PET-MAD-S 1.6 (machine-learned potential) predicts that NbMoCr₃C₂ (space group Cm) (+1% uniaxial strain along [001]) has a cell volume per atom of 10.9 Å3/atom.
HSE06 gives MnBPb (space group P2₁/m) (spins parallel) a computed VBM–CBM gap of 0.00 eV.
HSE06 predicts that GaAl₃SbAs₃ (space group P3m1) (+2.4% biaxial strain in the (0001) plane, other dimensions held) has a computed VBM–CBM gap of 0.53 eV.
r2SCAN+rVV10 gives C₁₁H₈BrN₃O (space group P1̄) (at 1 GPa) (remark: doubtful) a conduction-band effective mass of 2.81 mₑ.
HSE06+D3 gives Ga₂TeSe (space group P3m1) (P3m1 order with 0% unlike pairs) an energy difference ΔE with respect to the P6̄m2 arrangement having 33% dissimilar-atom pairs of 0.599 meV/atom.
r²SCAN gives SrLaAgZn (space group Pm) (Pm order with 50% unlike pairs) a cell volume per atom of 29.2 Å3/atom.
MACE-MPA-0 (machine-learned potential) predicts that LiZn2ScO4 (space group I-4) has a cell volume per atom of 12.4 Å3/atom.
r²SCAN predicts that Ti₅Pt (space group Cmmm) (+1% uniaxial strain along [010]) has a cell volume per atom of 16.5 Å3/atom.